Relaxed structures from a DFT study of interstitial H near the interface of HfO2 on Ge(001)

They can include metastable forms and reference structures, such as a clean host or a free molecule. Learned potentials proposed many of the starting structures, and made any amorphous part.

A periodic cell (Ge176H9Hf74O172, net moment 1 μB), relaxed in HSE06:
431
Lattice="11.3521 11.3521 0 -11.3521 11.3521 0 -0.0988 -0.4446 27.7928" pbc="T T T"
Ge -0.283 8.836 0.409
Ge -0.28 20.187 0.41
Ge 0.415 2.474 0.496
Ge -3.158 5.549 0.519
Ge -5.457 7.98 0.49
Ge 5.894 7.981 0.489
Ge 0.418 13.826 0.491
Ge -3.158 16.901 0.516
Ge -8.644 11.412 0.599
Ge -2.6 11.363 0.647
Ge 2.709 11.411 0.598
Ge 3.338 5.036 0.679
Ge 8.755 11.361 0.652
Ge -6.217 14.618 0.666
Ge 5.14 14.619 0.664
Ge 3.342 16.389 0.668
Ge -1.506 7.058 1.661
Ge -4.25 9.817 1.714
Ge 7.103 9.817 1.715
Ge -1.504 18.411 1.659
Ge 1.312 9.921 1.939
Ge -7.123 12.746 1.936
Ge 4.232 12.748 1.933
Ge 1.312 21.274 1.941
Ge -1.242 1.412 2.045
Ge 1.506 4.103 1.966
Ge 4.253 6.923 1.954
Ge -1.242 12.764 2.04
Ge -4.383 15.482 2.034
Ge 1.51 15.458 1.957
Ge 6.971 15.484 2.038
Ge 4.253 18.274 1.952
Ge -0.041 5.627 3.147
Ge -0.034 16.983 3.141
Ge -2.847 8.433 3.242
Ge 2.789 8.431 3.246
Ge -5.665 11.241 3.203
Ge 5.69 11.244 3.203
Ge -2.845 19.785 3.241
Ge 2.791 19.782 3.245
Ge -2.829 2.766 3.344
Ge -2.831 14.116 3.339
Ge -5.683 5.616 3.468
Ge -11.327 11.274 3.496
Ge 0.024 11.274 3.493
Ge -8.538 14.039 3.463
Ge 2.817 14.042 3.458
Ge -5.682 16.967 3.467
Ge -1.42 4.246 4.701
Ge 1.378 6.991 4.653
Ge -7.107 9.852 4.665
Ge 4.247 9.854 4.662
Ge -4.247 12.625 4.688
Ge 7.108 12.628 4.69
Ge -1.418 15.601 4.684
Ge 1.381 18.346 4.655
Ge -4.241 7.068 4.77
Ge 7.112 7.068 4.766
Ge -1.462 9.816 4.753
Ge -7.111 15.503 4.807
Ge 4.242 15.504 4.807
Ge -1.461 21.168 4.755
Ge -9.924 12.675 4.902
Ge 1.429 12.677 4.894
Ge 2.79 5.598 6.129
Ge -0.013 8.39 6.125
Ge -5.702 8.465 6.149
Ge 5.652 8.467 6.146
Ge -5.653 14.06 6.138
Ge 5.701 14.062 6.139
Ge 2.795 16.952 6.131
Ge -0.01 19.747 6.129
Ge -0.032 2.806 6.182
Ge -2.827 5.634 6.169
Ge -8.471 11.229 6.206
Ge 2.881 11.231 6.201
Ge -2.865 11.25 6.158
Ge 8.49 11.253 6.16
Ge -0.033 14.164 6.165
Ge -2.82 16.984 6.154
Ge -4.255 4.166 7.545
Ge -7.138 7.022 7.545
Ge 4.211 7.022 7.534
Ge 1.409 9.801 7.55
Ge -4.243 15.515 7.529
Ge -1.454 1.345 7.569
Ge 1.411 4.207 7.593
Ge -1.408 7.019 7.608
Ge -9.944 9.807 7.562
Ge -4.275 9.858 7.587
Ge 7.078 9.862 7.584
Ge -7.056 12.674 7.602
Ge -1.455 12.708 7.55
Ge 4.298 12.675 7.599
Ge 1.407 15.56 7.582
Ge -1.407 18.367 7.6
Ge -5.708 5.586 8.943
Ge 5.656 5.584 8.913
Ge -0.015 11.261 8.924
Ge -0.013 -0.097 8.96
Ge -2.845 2.78 8.999
Ge 2.848 2.767 8.98
Ge 0.005 5.604 9.029
Ge -8.553 8.401 9.007
Ge 2.798 8.398 9
Ge -2.83 8.464 9.007
Ge 8.525 8.462 8.995
Ge -5.658 11.259 9.031
Ge 5.69 11.256 9.03
Ge -2.838 14.136 8.994
Ge 2.842 14.119 8.967
Ge 0.004 16.953 9.021
Ge -4.272 7.001 10.343
Ge 7.068 7.01 10.315
Ge 1.406 12.667 10.321
Ge 1.4 1.337 10.354
Ge -1.387 4.161 10.425
Ge 4.265 4.204 10.399
Ge -7.124 9.829 10.381
Ge 4.225 9.822 10.381
Ge -1.401 9.901 10.436
Ge -4.234 12.703 10.412
Ge 7.109 12.701 10.416
Ge -1.379 15.513 10.423
Ge 4.222 15.559 10.417
Ge 1.377 7.028 10.479
Ge 9.954 9.863 10.459
Ge 1.371 18.378 10.475
Ge -2.816 17.022 11.725
Ge -0.003 2.685 11.848
Ge -2.822 5.626 11.762
Ge 2.788 5.553 11.844
Ge -5.72 8.375 11.758
Ge 5.626 8.365 11.757
Ge -8.554 11.269 11.757
Ge 2.786 11.254 11.751
Ge 0.037 14.023 11.812
Ge -5.673 14.104 11.802
Ge 5.643 14.096 11.791
Ge -0.021 8.492 11.92
Ge 8.568 11.343 11.86
Ge -2.773 11.368 11.871
Ge 2.747 16.921 11.88
Ge 0.002 19.811 11.963
Ge -4.117 4.059 13.114
Ge -4.303 9.905 13.063
Ge 7.042 9.894 13.06
Ge -4.071 15.439 13.09
Ge -7.156 6.98 13.238
Ge 4.196 6.965 13.243
Ge -7.185 12.717 13.163
Ge 4.146 12.709 13.153
Ge 1.376 4.127 13.266
Ge -1.467 7.039 13.288
Ge -9.879 9.92 13.333
Ge 1.453 9.913 13.328
Ge 1.327 15.484 13.298
Ge -1.457 18.352 13.336
Ge -1.327 1.295 13.416
Ge -1.315 12.692 13.407
Ge -5.452 5.638 14.301
Ge -5.429 16.987 14.293
Ge -5.846 11.167 14.427
Ge 5.491 11.161 14.416
Ge -3.163 8.363 14.54
Ge 8.194 8.362 14.543
Ge -0.545 16.438 14.522
Ge -2.329 3.208 14.593
Ge 0.102 5.719 14.551
Ge -8.172 8.734 14.632
Ge 3.161 8.723 14.635
Ge -2.259 14.644 14.57
Ge 2.625 2.526 14.693
O -4.561 7.2 14.692
O 6.788 7.21 14.689
Ge 2.61 13.879 14.684
H 1.178 6.755 14.925
Ge -11.083 11.418 14.914
Ge 0.258 11.426 14.906
O -6.983 10.009 15.212
O 4.347 10.01 15.201
O 1.472 1.33 15.509
H 6.306 11.815 15.548
O 1.472 12.678 15.513
H -5.03 11.82 15.557
H -0.486 5.07 15.787
O -5.501 5.193 16.006
O -5.454 16.532 15.996
H -0.098 16.691 15.95
O -7.854 14.182 16.148
O 3.51 14.191 16.122
O -8.76 8.445 16.228
O 2.592 8.451 16.246
O -3.351 8.797 16.246
O 7.997 8.806 16.245
O -2.719 2.992 16.288
O -0.462 10.764 16.328
O 10.892 10.766 16.335
O -2.71 14.372 16.255
O 3.036 5.623 16.402
O 2.992 16.973 16.365
O -2.907 5.921 16.694
O -2.88 17.287 16.673
Hf -4.777 7.104 16.849
Hf 6.578 7.104 16.844
O -0.01 7.894 17.035
O 0.019 19.242 17.01
O 4.979 8.094 17.137
O -6.385 8.082 17.161
O -7.039 11.89 17.344
O 4.309 11.887 17.334
Hf 1.81 6.882 17.431
Hf 1.817 18.243 17.428
Hf -3.897 4.178 17.487
Hf 4.012 9.81 17.546
O -9.281 10.642 17.527
O 2.065 10.637 17.539
O -3.279 11.838 17.505
O 8.072 11.839 17.513
O -5.597 14.372 17.512
O 5.751 14.37 17.509
Hf -3.886 15.525 17.453
Hf 3.957 4.371 17.592
Hf -7.338 9.809 17.556
Hf 3.952 15.734 17.554
Hf 2.401 12.645 17.726
Hf -8.948 12.651 17.731
O 0.238 5.617 17.9
O 0.243 16.977 17.915
Hf 0.232 9.69 18.05
Hf -5.154 12.449 17.975
Hf 6.192 12.447 17.97
Hf 0.241 21.042 18.047
O 2.174 3.317 18.135
O 2.18 14.668 18.113
Hf -1.535 6.695 18.187
Hf -3.196 9.804 18.164
Hf 8.158 9.806 18.166
O -5.261 10.283 18.202
O 6.087 10.284 18.204
Hf -1.534 18.046 18.174
O 5.81 5.624 18.347
O -5.53 5.613 18.355
Hf -1.641 1.534 18.55
O -3.783 7.707 18.526
O 7.57 7.706 18.523
Hf -1.639 12.884 18.539
O 0.471 1.197 18.582
O 0.474 12.553 18.579
O -1.522 8.6 18.821
O -1.516 19.955 18.777
O 2.761 5.659 18.918
O 1.828 8.302 18.903
O -1.509 10.876 18.865
O 9.839 10.878 18.888
O 2.778 17.012 18.897
O 1.849 19.666 18.894
O -0.926 3.464 18.979
O -3.059 5.251 18.982
O -3.34 14.057 18.96
O 8.007 14.062 18.977
O -0.922 14.817 18.968
O -3.062 16.6 18.959
Hf 0.87 4.272 19.302
Hf 0.879 15.608 19.291
O -7.413 9.869 19.568
O 3.931 9.856 19.56
O -8.488 12.471 19.76
O 2.862 12.466 19.755
Hf -4.597 6.436 19.933
O -5.623 12.32 19.867
O 5.723 12.319 19.862
O -7.121 15.112 19.877
O 4.225 15.111 19.87
Hf -4.599 17.787 19.923
O 0.616 21.568 20.048
O -3.623 10.183 20.135
O 0.593 10.213 20.058
O 7.72 10.177 20.138
O -1.122 6.11 20.178
O -1.139 17.48 20.174
Hf -2.312 4.029 20.478
O -5.403 8.161 20.524
O 5.948 8.159 20.521
Hf -2.312 15.383 20.461
O -1.31 1.374 20.623
Hf -5.629 10.238 20.573
Hf 5.713 10.236 20.564
O -1.304 12.718 20.611
Hf 0.979 0.849 20.665
Hf -8.945 9.101 20.747
Hf 2.401 9.093 20.747
Hf 0.98 12.2 20.664
O 1.23 2.871 20.833
O 1.231 14.22 20.826
Hf 3.381 5.432 20.864
Hf -6.939 13.437 20.907
Hf 4.409 13.44 20.898
Hf 3.383 16.786 20.851
O 1.227 5.436 21.029
Hf -1.804 10.409 20.981
Hf 9.527 10.428 21
O 1.227 16.789 21.009
O -3.532 5.438 21.34
O 3.331 7.355 21.346
O -3.531 16.789 21.325
O 3.332 18.708 21.34
O -6.006 5.784 21.472
O 5.349 5.784 21.472
O -0.915 3.911 21.926
Hf -0.379 6.745 21.939
O -1.819 8.586 21.908
O -0.916 15.268 21.909
Hf -0.383 18.103 21.93
O -1.821 19.947 21.909
O -7.183 9.554 22.032
O 4.17 9.552 22.027
O -9.34 10.84 21.995
O 2.011 10.835 21.991
O -3.304 14.377 22.045
O -3.306 3.028 22.062
O 0.887 8.322 22.133
O 0.887 19.678 22.127
O -5.931 11.675 22.224
O 5.422 11.669 22.223
Hf -6.202 7.765 22.405
Hf 5.155 7.763 22.404
O -0.444 11.227 22.356
O 10.911 11.23 22.358
O -2.988 11.504 22.371
O 8.36 11.511 22.38
O 3.03 4.39 22.544
O -8.142 13.101 22.485
O 3.206 13.098 22.477
O -6.022 14.5 22.503
O 5.329 14.492 22.495
O 3.026 15.738 22.527
Hf 1.004 3.894 22.632
Hf 0.999 15.25 22.62
O -4.608 9.224 22.731
O 6.746 9.217 22.74
Hf -1.694 13.208 22.743
Hf -1.691 1.866 22.757
Hf -4.602 4.504 22.774
Hf -4.592 15.855 22.763
Hf -7.708 11.228 23.299
Hf 3.642 11.226 23.292
O 0.345 2.064 23.406
O -1.82 6.45 23.358
O -4.594 6.708 23.372
O 6.757 6.698 23.373
Hf 0.6 9.881 23.446
O 0.341 13.417 23.393
O -1.82 17.802 23.352
Hf 0.603 21.233 23.445
O 0.63 5.724 23.529
O 0.634 17.082 23.517
Hf -2.972 8.211 23.645
Hf 8.38 8.209 23.648
Hf -4.556 11.16 23.74
Hf 6.788 11.157 23.745
Hf -7.501 14.561 23.982
Hf 3.847 14.561 23.966
O -6.752 7.498 24.336
O 4.601 7.496 24.335
O -8.914 9.866 24.301
O 2.437 9.867 24.301
O -1.816 3.409 24.434
O -1.021 9.071 24.433
O -1.816 14.762 24.424
O -1.02 20.422 24.433
O -6.355 10.435 24.622
O 4.994 10.435 24.622
O -2.049 12.341 24.622
O 9.314 12.341 24.63
O 1.867 3.697 24.674
O -3.972 4.565 24.727
O 1.863 15.053 24.661
O -3.974 15.909 24.72
O 4.893 16.085 24.747
O 4.881 4.73 24.785
O -4.62 12.971 24.754
O 6.741 12.966 24.762
O -3.374 9.896 24.888
O 7.98 9.897 24.891
O -8.248 12.757 24.921
O 3.101 12.76 24.913
Hf -1.99 5.389 25.062
O -11.051 11.207 25.133
O 0.297 11.213 25.128
Hf -1.989 16.74 25.058
Hf 1.13 1.724 25.242
Hf 1.127 13.081 25.231
Hf -5.269 6.312 25.285
Hf 6.079 6.308 25.287
Hf 1.445 17.087 25.441
Hf 1.442 5.732 25.451
O -3.232 7.012 25.459
O -3.231 18.36 25.458
Hf -7.678 8.873 25.564
Hf 3.671 8.871 25.563
Hf -1.632 10.636 25.584
Hf 9.724 10.633 25.587
Hf -3.09 13.789 25.638
O 2.182 7.525 25.692
Hf 8.27 13.781 25.65
O 2.182 18.879 25.689
O -0.358 17.097 26.15
O -0.362 5.746 26.16
O -0.161 2.459 26.668
O -6.112 7.818 26.654
O 5.239 7.818 26.653
O -0.156 13.814 26.662
O 2.575 4.962 26.934
H 0.301 8.03 26.894
O -2.726 15.482 26.946
O 2.59 16.313 26.917
H 0.304 19.382 26.895
O -2.726 4.127 26.952
O -2.844 11.936 26.99
O 8.511 11.935 26.995
H -5.854 13.776 27.043
H 5.509 13.78 27.043
O -7.966 9.945 27.247
O 3.386 9.944 27.245
O -4.641 6.076 27.622
O -1.496 9.768 27.579
O 9.858 9.767 27.582
O -9.779 12.233 27.602
O 1.572 12.231 27.601
O -4.64 17.429 27.621

A periodic cell (Ge176H9Hf74O172, charge -1), relaxed in HSE06:
431
Lattice="11.3521 11.3521 0 -11.3521 11.3521 0 -0.0988 -0.4446 27.7928" pbc="T T T"
Ge -0.284 8.842 0.415
Ge -0.282 20.191 0.413
Ge 0.421 2.474 0.492
Ge -3.156 5.55 0.517
Ge -5.457 7.982 0.488
Ge 5.897 7.978 0.488
Ge 0.427 13.828 0.497
Ge -3.157 16.9 0.519
Ge -8.642 11.41 0.6
Ge 2.714 11.41 0.6
Ge 8.754 11.366 0.645
Ge 3.341 5.04 0.669
Ge -2.602 11.37 0.655
Ge -6.21 14.621 0.671
Ge 5.141 14.619 0.665
Ge 3.342 16.391 0.672
Ge -1.505 7.061 1.665
Ge -4.249 9.819 1.718
Ge 7.106 9.818 1.714
Ge -1.503 18.411 1.665
Ge 1.315 9.924 1.944
Ge -7.119 12.746 1.937
Ge 4.237 12.746 1.936
Ge 1.313 21.275 1.945
Ge -1.24 1.414 2.041
Ge 1.511 4.106 1.961
Ge 4.256 6.923 1.954
Ge -1.238 12.77 2.044
Ge -4.377 15.486 2.043
Ge 1.514 15.459 1.966
Ge 6.973 15.484 2.038
Ge 4.256 18.275 1.954
Ge -0.034 5.63 3.15
Ge -2.844 8.437 3.246
Ge -5.661 11.244 3.211
Ge 5.694 11.242 3.209
Ge -0.035 16.98 3.152
Ge -2.843 19.788 3.246
Ge -2.824 2.769 3.346
Ge 2.795 8.433 3.251
Ge 2.794 19.784 3.251
Ge -2.823 14.121 3.351
Ge -5.681 5.615 3.47
Ge -11.326 11.278 3.498
Ge 0.029 11.279 3.498
Ge -8.532 14.045 3.463
Ge 2.825 14.043 3.463
Ge -5.679 16.972 3.473
Ge -1.413 4.247 4.705
Ge 1.386 6.992 4.659
Ge -7.102 9.854 4.674
Ge 4.253 9.854 4.674
Ge -4.24 12.63 4.696
Ge 7.113 12.63 4.693
Ge -1.414 15.602 4.709
Ge 1.385 18.344 4.659
Ge -4.237 7.066 4.769
Ge 7.116 7.072 4.776
Ge -1.456 9.819 4.758
Ge -7.105 15.506 4.814
Ge 4.243 15.506 4.817
Ge -1.458 21.171 4.76
Ge -9.919 12.679 4.902
Ge 1.438 12.681 4.901
Ge 2.8 5.603 6.139
Ge -0.004 8.395 6.131
Ge -5.643 14.067 6.148
Ge 5.706 14.065 6.146
Ge 2.787 16.948 6.145
Ge -0.004 19.745 6.13
Ge -0.02 2.811 6.188
Ge -2.819 5.64 6.171
Ge -5.697 8.457 6.152
Ge 5.657 8.467 6.162
Ge -8.465 11.236 6.215
Ge 2.887 11.235 6.212
Ge -2.857 11.254 6.165
Ge 8.494 11.257 6.167
Ge -0.021 14.16 6.186
Ge -2.824 16.989 6.177
Ge -4.246 4.172 7.546
Ge -1.445 1.35 7.573
Ge 1.426 4.207 7.603
Ge -7.143 7.02 7.551
Ge -1.394 7.019 7.614
Ge 4.221 7.019 7.555
Ge -9.939 9.804 7.562
Ge -4.265 9.849 7.584
Ge 1.417 9.804 7.563
Ge 7.085 9.868 7.597
Ge -7.046 12.681 7.611
Ge -1.443 12.701 7.57
Ge 4.305 12.679 7.612
Ge -4.251 15.524 7.558
Ge 1.403 15.562 7.617
Ge -1.4 18.377 7.613
Ge -5.713 5.579 8.945
Ge -0.004 -0.1 8.959
Ge -2.829 2.797 9.001
Ge 2.877 2.785 8.999
Ge 0.028 5.614 9.035
Ge 5.64 5.58 8.962
Ge -8.558 8.396 9.019
Ge 2.804 8.403 9.013
Ge -2.815 8.465 9.013
Ge 8.536 8.474 9.008
Ge -5.651 11.242 9.021
Ge -0.013 11.243 8.956
Ge 5.695 11.261 9.047
Ge -2.829 14.134 9
Ge 2.85 14.115 8.993
Ge -0.023 16.947 9.056
Ge 1.43 1.323 10.33
Ge -4.278 7.005 10.325
Ge 7.08 7.026 10.322
Ge 1.4 12.669 10.345
Ge -1.359 4.169 10.429
Ge -7.121 9.827 10.384
Ge 4.231 9.823 10.4
Ge -4.217 12.676 10.386
Ge 7.127 12.719 10.415
Ge 4.238 15.554 10.447
Ge 4.249 4.209 10.48
Ge 1.416 7.009 10.497
Ge -1.384 9.866 10.486
Ge 9.961 9.883 10.477
Ge -1.433 15.53 10.477
Ge 1.357 18.379 10.491
Ge -2.808 5.664 11.737
Ge 0.078 2.699 11.821
Ge -5.716 8.37 11.758
Ge 5.687 8.416 11.765
Ge -8.534 11.273 11.767
Ge 2.787 11.255 11.768
Ge 0.016 14.03 11.824
Ge -5.589 14.097 11.789
Ge 5.682 14.099 11.827
Ge -2.88 17.034 11.799
Ge -2.765 11.362 11.876
Ge 8.611 11.41 11.873
Ge 2.735 16.913 11.891
Ge 2.878 5.693 11.956
Ge 0.033 8.455 11.967
Ge -0.02 19.806 11.986
Ge -4.057 4.082 13.117
Ge -4.292 9.894 13.068
Ge 7.08 9.969 13.052
Ge -7.134 12.735 13.14
Ge -7.157 6.969 13.235
Ge 4.147 12.715 13.17
Ge -4.205 15.549 13.208
Ge 1.411 4.167 13.267
Ge -1.439 6.998 13.336
Ge -9.884 9.929 13.322
Ge 1.295 15.494 13.317
Ge -1.271 1.366 13.406
Ge 4.568 6.923 13.382
Ge 1.505 9.887 13.373
Ge -1.332 12.704 13.425
Ge -1.513 18.382 13.365
Ge -5.439 5.634 14.292
Ge -5.857 11.143 14.426
Ge 5.5 11.174 14.437
Ge -6.248 16.06 14.428
Ge -0.493 5.081 14.498
Ge 8.102 8.377 14.534
Ge -0.603 16.44 14.52
Ge -2.223 3.298 14.591
Ge -3.156 8.347 14.55
Ge -8.191 8.725 14.618
Ge 3.276 8.666 14.602
Ge -2.339 14.653 14.565
Ge 2.732 2.584 14.681
O -4.574 7.206 14.702
O 6.671 7.342 14.686
Ge 2.597 13.887 14.687
Ge 0.255 11.425 14.91
Ge -11.047 11.46 14.9
O -6.988 9.977 15.216
O 4.39 9.999 15.247
O 1.529 1.343 15.507
H 3.039 5.52 15.452
O 1.478 12.672 15.528
H -5.037 11.782 15.568
H 6.306 11.852 15.562
H -0.077 5.372 15.93
H -0.138 16.688 15.945
O -5.495 5.187 16.001
O 3.511 14.192 16.121
O -5.624 16.443 16.11
O 2.621 8.346 16.189
O -7.852 14.138 16.238
O 2.559 19.784 16.215
O -2.666 3.017 16.285
O -3.364 8.788 16.259
O 8.076 8.822 16.254
O 10.913 10.799 16.313
O -2.735 14.347 16.274
O 2.888 5.532 16.399
O -0.482 10.813 16.353
O 2.97 16.965 16.371
O -2.908 5.924 16.688
Hf 6.545 7.037 16.702
O -2.966 17.236 16.651
Hf -4.795 7.098 16.852
O 0.01 7.948 17.027
O -0.03 19.251 17.027
O -6.421 8.041 17.174
O 4.962 8.019 17.224
O -7.063 11.827 17.321
O 4.301 11.88 17.346
Hf 1.785 18.234 17.424
Hf -3.889 4.165 17.453
Hf 1.743 6.984 17.486
Hf 4.046 9.774 17.544
O -9.308 10.63 17.535
O 2.077 10.592 17.523
O -3.296 11.816 17.518
O 8.048 11.835 17.488
O 5.754 14.367 17.493
Hf -3.902 15.499 17.477
Hf 3.938 15.722 17.549
Hf -7.389 9.763 17.558
O -5.615 14.302 17.606
Hf 4.057 4.286 17.719
Hf 2.397 12.618 17.719
Hf -8.964 12.65 17.664
O 0.211 16.987 17.929
O 0.222 5.664 17.954
Hf -5.191 12.359 17.954
Hf 6.184 12.447 17.96
Hf 0.211 21.052 18.021
Hf 0.209 9.763 18.072
Hf 8.133 9.778 18.129
O 2.166 14.643 18.111
O 2.187 3.31 18.166
Hf -1.579 6.696 18.212
Hf -3.203 9.786 18.175
O -5.276 10.227 18.21
O 6.079 10.271 18.191
Hf -1.581 18.068 18.183
O -5.549 5.605 18.354
O 7.569 7.67 18.45
O -5.56 16.888 18.416
Hf -1.658 1.528 18.497
O -3.78 7.682 18.535
Hf -1.65 12.887 18.537
O 0.467 1.208 18.554
O 0.469 12.498 18.58
O -1.526 8.609 18.803
O 9.834 10.869 18.804
O 2.814 5.682 18.865
O -1.533 10.882 18.894
O -3.044 16.594 18.947
O 2.75 16.996 18.895
O 1.857 19.666 18.878
O -1.53 19.95 18.869
O -0.939 3.464 18.961
O -3.071 5.231 18.971
O 1.797 8.315 18.951
O 7.997 14.045 18.959
O -3.315 14.062 19
O -0.905 14.796 18.975
Hf 0.858 4.244 19.288
Hf 0.88 15.615 19.284
O -7.426 9.859 19.573
O 3.931 9.85 19.565
O -8.49 12.467 19.736
O 2.852 12.454 19.761
O -7.134 15.099 19.846
Hf -4.613 6.409 19.931
O -5.632 12.28 19.856
O 5.719 12.311 19.856
O 4.216 15.101 19.864
Hf -4.596 17.8 19.887
O 0.561 21.556 20.044
O -3.635 10.162 20.147
O 0.588 10.228 20.08
O 7.728 10.176 20.12
O -1.177 6.144 20.197
O -1.155 17.469 20.18
Hf -2.334 3.996 20.467
O -5.41 8.137 20.525
O 5.945 8.161 20.509
Hf -2.309 15.389 20.462
Hf 0.984 0.844 20.619
O -1.324 1.345 20.575
Hf -5.64 10.21 20.576
Hf 5.724 10.234 20.564
O -1.291 12.713 20.627
Hf -8.958 9.085 20.742
Hf 0.974 12.209 20.682
O 1.214 2.86 20.825
Hf 3.368 5.456 20.84
Hf 2.405 9.12 20.778
O 1.237 14.229 20.825
Hf 3.374 16.775 20.847
Hf 9.563 10.387 20.927
Hf -6.945 13.407 20.886
Hf 4.4 13.427 20.891
O 1.213 5.44 20.989
Hf -1.823 10.432 21.005
O 1.219 16.792 21.014
O -3.552 5.4 21.333
O -3.558 16.784 21.305
O 3.326 18.698 21.331
O 3.313 7.362 21.357
O -6.018 5.769 21.478
O 5.327 5.787 21.465
O -0.927 3.886 21.898
Hf -0.394 6.766 21.935
O -1.822 8.597 21.92
O -0.918 15.262 21.919
Hf -0.392 18.101 21.928
O -1.814 19.932 21.901
O -7.192 9.535 22.035
O 4.166 9.554 22.035
O -9.346 10.831 21.97
O 2.003 10.845 22.013
O -3.314 2.997 22.06
O 0.883 8.332 22.146
O -3.304 14.389 22.059
O 0.884 19.674 22.125
O -5.944 11.664 22.215
O 5.42 11.67 22.218
O 10.899 11.231 22.334
Hf -6.209 7.747 22.407
Hf 5.157 7.759 22.395
O -0.458 11.224 22.386
O -3.006 11.518 22.373
O 8.366 11.482 22.357
O 3.014 4.374 22.497
O -8.146 13.087 22.461
O 3.204 13.097 22.48
O -6.029 14.49 22.462
O 5.321 14.484 22.487
O 3.023 15.74 22.53
Hf 0.985 3.891 22.615
Hf 0.997 15.253 22.623
Hf -1.69 1.824 22.725
O -4.618 9.215 22.733
O 6.742 9.218 22.723
Hf -4.608 4.481 22.78
Hf -1.696 13.223 22.753
Hf -4.614 15.86 22.753
Hf -7.722 11.218 23.287
Hf 3.647 11.229 23.305
O -1.828 17.797 23.347
O 0.338 2.062 23.4
O -1.826 6.45 23.353
O -4.596 6.694 23.372
O 6.76 6.7 23.361
O 0.345 13.416 23.395
Hf 0.588 21.239 23.43
O 0.626 5.724 23.508
Hf 0.594 9.884 23.467
O 0.627 17.081 23.523
Hf -2.98 8.209 23.649
Hf 8.38 8.213 23.632
Hf -4.571 11.16 23.739
Hf 6.807 11.166 23.723
Hf -7.508 14.558 23.941
Hf 3.845 14.557 23.964
O -6.755 7.489 24.338
O 4.61 7.501 24.329
O -8.929 9.864 24.294
O 2.436 9.877 24.314
O -1.804 3.413 24.427
O -1.029 9.07 24.449
O -1.813 14.761 24.433
O -1.025 20.424 24.424
O 1.87 3.701 24.649
O -6.367 10.432 24.616
O 5 10.433 24.621
O -2.059 12.347 24.627
O 9.29 12.338 24.611
O -3.966 4.547 24.733
O 4.895 4.732 24.709
O -4.634 12.971 24.749
O 6.729 12.976 24.74
O 1.864 15.053 24.664
O -3.973 15.906 24.716
O 4.903 16.077 24.736
O -3.384 9.9 24.885
O 7.975 9.893 24.881
O -8.252 12.758 24.896
O 3.103 12.761 24.917
Hf -1.983 5.384 25.059
O -11.064 11.216 25.119
O 0.287 11.217 25.145
Hf -1.993 16.74 25.055
Hf 1.128 1.728 25.23
Hf 1.128 13.082 25.238
Hf -5.269 6.307 25.288
Hf 6.084 6.31 25.275
Hf 1.452 5.732 25.434
Hf 1.439 17.084 25.446
O -3.238 18.362 25.449
O -3.235 7.007 25.456
Hf -7.686 8.871 25.56
Hf 3.683 8.876 25.561
Hf -1.644 10.643 25.591
Hf 9.714 10.637 25.58
Hf -3.105 13.796 25.635
Hf 8.259 13.799 25.625
O 2.19 7.524 25.672
O 2.178 18.876 25.688
O -0.35 5.747 26.146
O -0.365 17.097 26.153
O 5.24 7.811 26.649
O -0.147 2.467 26.662
O -6.114 7.818 26.65
O -0.142 13.825 26.668
O -2.717 4.131 26.949
O 2.597 4.962 26.912
H 0.293 8.033 26.897
O -2.731 15.48 26.946
O 2.592 16.315 26.918
H 0.302 19.384 26.898
O -2.853 11.94 26.994
O 8.509 11.936 26.984
H -5.842 13.786 27.047
H 5.507 13.784 27.041
O -7.972 9.944 27.24
O 3.391 9.941 27.247
O -4.642 6.075 27.616
O -1.5 9.774 27.582
O 9.857 9.77 27.575
O -9.778 12.228 27.597
O 1.58 12.232 27.601
O -4.639 17.425 27.617
